Relaxed structures from a DFT study of interstitial Be at the 90° Shockley partial in Si (Fd-3m)

They can include metastable forms and reference structures, such as a clean host or a free molecule. Learned potentials proposed many of the starting structures, and made any amorphous part.

The defect in the dipole's cell (BeSi576), relaxed in r2SCAN:
577
Lattice="18.8433 -18.9121 -0.0004 21.0148 18.9121 -0.0003 0 0 15.3992" pbc="T T T"
Si 16.5 -15.399 0.032
Si 16.421 -13.034 0.015
Si 23.078 -12.991 0.039
Si 18.642 -12.232 0.02
Si 25.25 -12.153 0.041
Si 11.92 -9.875 0.012
Si 25.226 -9.819 0.002
Si 7.478 -6.645 0.043
Si 9.713 -5.793 0.037
Si 35.536 0.312 0.014
Si 35.288 2.685 0.017
Si 32.921 6.63 0.019
Si 26.244 9.075 0.012
Si 15.206 9.811 0.003
Si 21.789 9.839 0
Si 28.484 9.874 0.032
Si 21.774 12.196 0.025
Si 17.373 12.944 0.04
Si 23.984 12.996 0.035
Si 21.002 -16.156 0.069
Si 9.707 -3.376 0.059
Si 31.8 -2.854 0.118
Si 5.088 -2.744 0.087
Si 37.871 -0.43 0.068
Si 2.516 0.404 0.137
Si 8.641 2.902 0.128
Si 30.621 3.434 0.096
Si 4.335 3.569 0.085
Si 30.667 5.831 0.058
Si 15.191 12.139 0.055
Si 17.308 15.284 0.087
Si 23.898 15.354 0.065
Si 19.457 16.14 0.06
Si 4.764 -0.389 0.23
Si 9.097 0.624 0.52
Si 31.173 -0.605 0.559
Si 11.359 0.63 1.425
Si 28.978 -0.631 1.595
Si 15.727 -0.405 1.712
Si 13.152 -3.484 1.826
Si 15.449 -2.753 1.833
Si 22.356 -0.394 1.842
Si 17.982 0.382 1.794
Si 24.591 0.417 1.846
Si 18.261 2.73 1.841
Si 11.766 2.913 1.791
Si 13.978 3.597 1.817
Si 13.078 -13.038 1.944
Si 15.306 -12.23 1.94
Si 15.288 -9.857 1.916
Si 21.939 -9.854 1.924
Si 28.519 -9.788 1.887
Si 17.52 -9.071 1.914
Si 10.812 -9.037 1.943
Si 24.135 -9.045 1.924
Si 30.743 -6.777 1.894
Si 17.558 -6.707 1.882
Si 24.159 -6.704 1.896
Si 10.832 -6.631 1.95
Si 13.088 -5.866 1.876
Si 19.791 -5.914 1.886
Si 26.363 -5.935 1.884
Si 19.897 -3.555 1.858
Si 26.416 -3.604 1.87
Si 28.624 -2.921 1.863
Si 22.131 -2.747 1.868
Si 24.921 2.761 1.885
Si 20.493 3.536 1.863
Si 27.209 3.526 1.912
Si 14.042 5.937 1.86
Si 20.617 5.891 1.887
Si 27.304 5.896 1.921
Si 16.254 6.684 1.881
Si 22.843 6.701 1.901
Si 9.68 6.807 1.873
Si 16.288 9.022 1.918
Si 22.896 9.061 1.923
Si 11.903 9.818 1.889
Si 18.489 9.817 1.921
Si 25.122 9.86 1.936
Si 18.474 12.163 1.95
Si 20.661 12.987 1.949
Si 17.675 -16.163 1.96
Si 19.874 -15.361 1.981
Si 19.773 -13.006 1.951
Si 21.972 -12.207 1.957
Si 32.925 -5.981 1.967
Si 6.325 -5.872 1.969
Si 32.872 -3.645 2.025
Si 6.262 -3.504 2.001
Si 35.013 -2.787 1.984
Si 8.483 -2.648 2.019
Si 1.426 -0.406 2.024
Si 39.027 0.392 1.958
Si 31.925 2.672 2.003
Si 5.434 2.771 2.022
Si 34.162 3.499 1.956
Si 7.561 3.668 2.039
Si 7.502 5.999 1.973
Si 29.564 6.659 1.971
Si 29.597 9.055 1.959
Si 25.116 12.226 1.958
Si 20.576 15.343 1.975
Si 22.764 16.148 1.989
Si 34.596 -0.442 2.052
Si 5.825 0.427 2.181
Si 32.31 0.333 2.344
Si 8.1 -0.309 2.378
Si 12.368 -0.308 3.425
Si 28.05 0.318 3.599
Si 14.655 0.4 3.61
Si 12.031 -2.652 3.742
Si 19.056 -0.412 3.73
Si 25.748 -0.394 3.704
Si 14.979 2.745 3.736
Si 10.765 3.766 3.742
Si 18.638 -9.849 3.845
Si 14.169 -9.061 3.839
Si 20.853 -9.054 3.846
Si 27.424 -9.039 3.818
Si 14.2 -6.679 3.806
Si 20.889 -6.696 3.817
Si 27.435 -6.717 3.814
Si 29.656 -6.035 3.816
Si 16.454 -5.915 3.804
Si 23.104 -5.889 3.82
Si 29.667 -3.729 3.804
Si 16.552 -3.552 3.766
Si 23.207 -3.534 3.796
Si 18.813 -2.765 3.781
Si 25.43 -2.739 3.791
Si 21.301 0.398 3.764
Si 21.575 2.748 3.787
Si 28.376 2.673 3.794
Si 17.201 3.525 3.767
Si 23.825 3.556 3.803
Si 17.314 5.878 3.803
Si 23.946 5.916 3.823
Si 10.772 6.072 3.787
Si 19.53 6.674 3.812
Si 26.193 6.703 3.837
Si 12.989 6.752 3.792
Si 19.581 9.025 3.837
Si 12.998 9.075 3.819
Si 15.204 9.822 3.839
Si 21.788 9.843 3.848
Si 20.995 -16.155 3.918
Si 16.559 -15.357 3.891
Si 16.455 -12.997 3.869
Si 23.076 -12.991 3.89
Si 18.669 -12.209 3.874
Si 25.249 -12.153 3.893
Si 11.929 -9.859 3.867
Si 25.226 -9.819 3.854
Si 7.476 -6.635 3.888
Si 9.714 -5.792 3.887
Si 9.707 -3.375 3.91
Si 5.09 -2.74 3.934
Si 38.037 -0.405 3.903
Si 35.817 0.41 3.851
Si 35.366 2.751 3.882
Si 30.717 3.397 3.906
Si 4.33 3.568 3.936
Si 30.704 5.814 3.887
Si 32.946 6.654 3.873
Si 26.245 9.077 3.858
Si 28.48 9.889 3.872
Si 15.19 12.154 3.873
Si 21.774 12.201 3.869
Si 17.37 12.969 3.863
Si 23.983 13.002 3.882
Si 17.292 15.319 3.884
Si 23.901 15.361 3.909
Si 19.461 16.144 3.894
Si 31.81 -2.881 3.977
Si 2.494 0.402 3.967
Si 8.639 2.905 3.978
Si 4.751 -0.386 4.069
Si 31.385 -0.6 4.4
Si 9.096 0.627 4.37
Si 11.356 0.631 5.277
Si 29.14 -0.576 5.451
Si 15.728 -0.406 5.562
Si 17.985 0.382 5.642
Si 24.68 0.404 5.646
Si 11.764 2.914 5.642
Si 28.523 -9.78 5.742
Si 17.565 -6.699 5.735
Si 24.18 -6.684 5.75
Si 13.089 -5.865 5.728
Si 19.799 -5.907 5.739
Si 26.388 -5.903 5.738
Si 26.464 -3.563 5.722
Si 13.151 -3.483 5.677
Si 19.908 -3.549 5.71
Si 28.683 -2.858 5.712
Si 15.449 -2.753 5.684
Si 22.147 -2.741 5.719
Si 22.414 -0.393 5.669
Si 18.263 2.73 5.69
Si 24.943 2.755 5.709
Si 20.495 3.536 5.71
Si 27.232 3.504 5.707
Si 13.977 3.6 5.669
Si 14.041 5.94 5.712
Si 20.619 5.891 5.734
Si 27.312 5.884 5.745
Si 16.251 6.693 5.728
Si 22.844 6.7 5.747
Si 9.682 6.813 5.726
Si 11.903 9.838 5.748
Si 17.689 -16.155 5.831
Si 19.886 -15.353 5.843
Si 13.104 -13.012 5.799
Si 19.781 -12.998 5.809
Si 15.327 -12.212 5.795
Si 21.98 -12.197 5.812
Si 15.299 -9.844 5.77
Si 21.95 -9.843 5.777
Si 17.529 -9.061 5.767
Si 10.813 -9.034 5.795
Si 24.148 -9.029 5.777
Si 30.748 -6.751 5.76
Si 10.832 -6.628 5.802
Si 32.952 -6.005 5.809
Si 6.324 -5.872 5.818
Si 35.058 -2.795 5.809
Si 34.869 -0.423 5.787
Si 39.083 0.405 5.841
Si 31.988 2.7 5.845
Si 34.207 3.533 5.816
Si 7.503 6.003 5.825
Si 29.561 6.68 5.772
Si 16.285 9.034 5.76
Si 22.897 9.061 5.77
Si 29.594 9.069 5.787
Si 18.489 9.819 5.757
Si 25.123 9.861 5.782
Si 18.476 12.164 5.772
Si 25.116 12.227 5.804
Si 20.664 12.987 5.794
Si 20.583 15.342 5.812
Si 22.77 16.15 5.835
Si 32.923 -3.681 5.855
Si 6.261 -3.504 5.851
Si 8.481 -2.647 5.868
Si 1.461 -0.4 5.892
Si 5.432 2.774 5.873
Si 7.56 3.67 5.89
Si 5.818 0.427 6.024
Si 32.696 0.412 6.008
Si 8.094 -0.308 6.223
Si 12.365 -0.308 7.274
Si 28.101 0.346 7.466
Si 14.653 0.4 7.457
Si 16.553 -3.552 7.616
Si 23.229 -3.526 7.648
Si 18.814 -2.764 7.627
Si 12.028 -2.652 7.592
Si 25.459 -2.724 7.647
Si 19.074 -0.412 7.568
Si 25.784 -0.381 7.55
Si 21.329 0.396 7.59
Si 14.981 2.744 7.584
Si 21.586 2.748 7.628
Si 28.354 2.708 7.624
Si 17.202 3.529 7.614
Si 23.839 3.548 7.635
Si 10.764 3.766 7.592
Si 17.313 5.885 7.649
Si 10.772 6.073 7.638
Si 12.989 6.754 7.643
Si 16.445 -13.013 7.728
Si 23.085 -12.982 7.743
Si 18.662 -12.215 7.731
Si 25.258 -12.138 7.745
Si 11.929 -9.863 7.721
Si 18.637 -9.854 7.698
Si 25.24 -9.8 7.706
Si 14.166 -9.064 7.691
Si 20.854 -9.053 7.699
Si 27.439 -9.009 7.67
Si 14.2 -6.681 7.658
Si 20.895 -6.694 7.669
Si 27.462 -6.678 7.669
Si 7.475 -6.642 7.738
Si 29.679 -5.954 7.682
Si 16.453 -5.915 7.654
Si 23.113 -5.882 7.672
Si 9.71 -5.791 7.738
Si 29.713 -3.621 7.676
Si 35.844 0.366 7.738
Si 30.653 3.487 7.672
Si 23.952 5.911 7.664
Si 30.681 5.87 7.685
Si 32.938 6.648 7.72
Si 19.531 6.677 7.658
Si 26.199 6.694 7.67
Si 19.58 9.029 7.68
Si 12.999 9.079 7.671
Si 26.246 9.071 7.699
Si 15.208 9.819 7.692
Si 21.789 9.841 7.696
Si 28.483 9.878 7.718
Si 15.2 12.148 7.73
Si 21.775 12.198 7.717
Si 17.39 12.938 7.698
Si 23.984 12.999 7.732
Si 17.338 15.275 7.699
Si 19.488 16.137 7.741
Si 21.007 -16.15 7.777
Si 16.541 -15.374 7.76
Si 9.703 -3.374 7.761
Si 31.909 -2.892 7.804
Si 5.089 -2.742 7.786
Si 38.068 -0.412 7.773
Si 2.523 0.409 7.831
Si 35.347 2.703 7.752
Si 8.637 2.904 7.828
Si 4.339 3.576 7.79
Si 23.899 15.357 7.759
Si 4.767 -0.386 7.926
Si 32.087 -0.573 7.995
Si 9.086 0.625 8.221
Si 11.351 0.629 9.126
Si 15.733 -0.405 9.405
Si 13.15 -3.484 9.526
Si 15.448 -2.752 9.531
Si 28.836 -0.456 9.544
Si 22.408 -0.394 9.511
Si 17.991 0.383 9.479
Si 24.671 0.407 9.491
Si 18.268 2.733 9.535
Si 11.764 2.911 9.49
Si 13.978 3.595 9.516
Si 15.264 -12.283 9.645
Si 15.266 -9.893 9.619
Si 21.955 -9.839 9.628
Si 28.526 -9.775 9.591
Si 17.504 -9.091 9.616
Si 10.809 -9.036 9.645
Si 24.154 -9.018 9.627
Si 17.551 -6.72 9.583
Si 24.19 -6.671 9.602
Si 30.752 -6.738 9.61
Si 13.086 -5.866 9.577
Si 19.788 -5.919 9.586
Si 26.401 -5.878 9.595
Si 19.902 -3.557 9.556
Si 26.491 -3.533 9.589
Si 28.72 -2.8 9.615
Si 22.142 -2.744 9.563
Si 34.873 -0.597 9.621
Si 30.931 0.499 9.58
Si 24.931 2.757 9.558
Si 20.502 3.538 9.553
Si 27.21 3.519 9.554
Si 34.037 5.78 9.649
Si 14.044 5.935 9.557
Si 20.621 5.895 9.582
Si 27.304 5.892 9.592
Si 16.253 6.691 9.579
Si 22.85 6.697 9.593
Si 29.559 6.665 9.626
Si 9.683 6.817 9.575
Si 16.287 9.033 9.614
Si 22.897 9.058 9.619
Si 29.592 9.057 9.64
Si 11.902 9.848 9.596
Si 18.494 9.811 9.608
Si 25.125 9.853 9.63
Si 18.482 12.153 9.625
Si 20.669 12.979 9.646
Si 17.69 -16.164 9.687
Si 19.885 -15.354 9.697
Si 19.783 -12.999 9.661
Si 21.982 -12.194 9.663
Si 10.829 -6.63 9.651
Si 32.956 -6.009 9.668
Si 6.323 -5.879 9.67
Si 32.972 -3.688 9.725
Si 6.257 -3.508 9.704
Si 35.146 -2.912 9.652
Si 8.477 -2.648 9.72
Si 1.479 -0.403 9.747
Si 39.11 0.4 9.702
Si 31.683 2.729 9.651
Si 5.436 2.774 9.726
Si 34.067 3.352 9.665
Si 7.562 3.672 9.741
Si 7.506 6.006 9.675
Si 25.114 12.222 9.655
Si 20.586 15.332 9.668
Si 22.771 16.146 9.689
Si 5.813 0.426 9.888
Si 8.091 -0.309 10.081
Be 32.822 -0.253 10.206
Si 12.37 -0.308 11.121
Si 14.66 0.399 11.304
Si 12.029 -2.652 11.441
Si 19.063 -0.414 11.411
Si 21.311 0.398 11.431
Si 14.984 2.744 11.432
Si 10.766 3.764 11.44
Si 18.623 -9.87 11.545
Si 14.154 -9.078 11.538
Si 20.841 -9.064 11.545
Si 27.448 -8.994 11.518
Si 14.194 -6.691 11.505
Si 20.881 -6.705 11.516
Si 27.483 -6.657 11.519
Si 16.447 -5.922 11.501
Si 23.097 -5.891 11.519
Si 29.704 -5.916 11.532
Si 16.549 -3.556 11.462
Si 23.203 -3.538 11.497
Si 18.809 -2.767 11.472
Si 25.423 -2.734 11.503
Si 25.622 -0.381 11.477
Si 27.846 0.406 11.463
Si 21.582 2.749 11.478
Si 28.261 2.741 11.517
Si 17.206 3.527 11.463
Si 23.835 3.55 11.49
Si 17.316 5.883 11.5
Si 23.951 5.911 11.517
Si 10.774 6.07 11.485
Si 12.992 6.746 11.486
Si 19.533 6.679 11.511
Si 26.2 6.691 11.529
Si 19.579 9.034 11.539
Si 13.002 9.068 11.51
Si 15.208 9.819 11.547
Si 21.79 9.838 11.548
Si 21.007 -16.153 11.628
Si 16.494 -15.408 11.597
Si 16.421 -13.044 11.572
Si 23.088 -12.98 11.592
Si 18.641 -12.232 11.575
Si 25.261 -12.133 11.593
Si 11.919 -9.88 11.564
Si 25.248 -9.792 11.555
Si 7.477 -6.649 11.59
Si 9.71 -5.793 11.587
Si 29.781 -3.567 11.556
Si 9.704 -3.376 11.61
Si 5.085 -2.745 11.641
Si 38.073 -0.422 11.617
Si 35.839 0.3 11.566
Si 35.296 2.63 11.593
Si 30.565 3.48 11.598
Si 4.339 3.576 11.64
Si 30.648 5.861 11.578
Si 32.91 6.622 11.569
Si 26.245 9.068 11.553
Si 28.484 9.869 11.574
Si 15.197 12.149 11.596
Si 21.772 12.196 11.575
Si 17.399 12.906 11.563
Si 23.982 12.996 11.585
Si 17.356 15.229 11.589
Si 23.893 15.355 11.617
Si 19.492 16.128 11.6
Si 31.99 -2.822 11.683
Si 2.497 0.401 11.706
Si 8.641 2.902 11.677
Si 4.752 -0.39 11.79
Si 9.096 0.624 12.07
Si 32.59 -0.592 12.308
Si 11.359 0.629 12.974
Si 15.734 -0.406 13.255
Si 17.993 0.381 13.331
Si 11.767 2.912 13.339
Si 28.523 -9.787 13.435
Si 30.752 -6.774 13.443
Si 17.545 -6.725 13.431
Si 24.182 -6.677 13.446
Si 13.086 -5.868 13.424
Si 19.779 -5.924 13.434
Si 26.392 -5.884 13.437
Si 19.887 -3.563 13.405
Si 13.151 -3.485 13.374
Si 26.48 -3.537 13.427
Si 15.449 -2.753 13.38
Si 22.119 -2.751 13.413
Si 34.723 -0.642 13.384
Si 22.329 -0.395 13.381
Si 28.895 -0.42 13.367
Si 24.551 0.421 13.386
Si 18.268 2.73 13.386
Si 24.903 2.764 13.433
Si 20.501 3.536 13.407
Si 13.98 3.596 13.365
Si 14.044 5.935 13.407
Si 20.621 5.892 13.434
Si 16.254 6.69 13.429
Si 22.85 6.696 13.447
Si 9.682 6.808 13.421
Si 11.904 9.82 13.433
Si 17.671 -16.173 13.524
Si 19.871 -15.363 13.538
Si 19.773 -13.007 13.503
Si 15.255 -12.287 13.488
Si 21.974 -12.201 13.508
Si 15.262 -9.898 13.466
Si 21.948 -9.845 13.473
Si 17.498 -9.095 13.463
Si 10.807 -9.041 13.492
Si 24.147 -9.024 13.473
Si 10.829 -6.633 13.499
Si 32.944 -6.019 13.541
Si 6.326 -5.882 13.52
Si 35.123 -2.934 13.52
Si 28.698 -2.779 13.456
Si 31.672 2.656 13.543
Si 34.033 3.355 13.5
Si 27.184 3.532 13.462
Si 34.029 5.777 13.49
Si 27.292 5.9 13.469
Si 7.505 6 13.522
Si 29.552 6.661 13.516
Si 16.286 9.031 13.468
Si 22.898 9.056 13.471
Si 29.59 9.054 13.506
Si 18.491 9.816 13.473
Si 25.126 9.852 13.483
Si 18.473 12.161 13.506
Si 25.116 12.22 13.506
Si 20.662 12.981 13.505
Si 20.574 15.335 13.534
Si 22.761 16.145 13.549
Si 32.941 -3.698 13.61
Si 6.261 -3.511 13.553
Si 8.48 -2.649 13.569
Si 1.427 -0.409 13.623
Si 39.028 0.384 13.59
Si 5.439 2.772 13.573
Si 7.564 3.668 13.589
Si 5.825 0.426 13.733
Si 31.09 0.356 13.782
Si 8.099 -0.31 13.927
Si 12.371 -0.308 14.971
Si 14.661 0.399 15.155
Si 16.547 -3.556 15.314
Si 23.19 -3.545 15.34
Si 18.806 -2.767 15.327
Si 12.032 -2.652 15.29
Si 25.406 -2.746 15.342
Si 19.047 -0.414 15.277
Si 25.588 -0.392 15.306
Si 21.286 0.4 15.311
Si 27.807 0.371 15.262
Si 14.982 2.745 15.283
Si 21.572 2.749 15.339
Si 17.205 3.525 15.313
Si 10.766 3.763 15.29
Si 17.316 5.879 15.35
Si 10.773 6.069 15.334
Si 12.991 6.745 15.337
Si 18.623 -9.869 15.391
Si 14.158 -9.073 15.386
Si 20.84 -9.067 15.392
Si 27.423 -9.039 15.363
Si 14.195 -6.688 15.353
Si 20.877 -6.708 15.363
Si 27.433 -6.718 15.359
Si 29.652 -6.039 15.358
Si 16.448 -5.92 15.351
Si 23.092 -5.898 15.366
Si 29.673 -3.732 15.361
Si 28.288 2.702 15.39
Si 23.822 3.557 15.361
Si 23.946 5.917 15.377
Si 19.532 6.675 15.362
Si 26.193 6.702 15.396
Si 19.58 9.028 15.393
Si 13 9.066 15.362
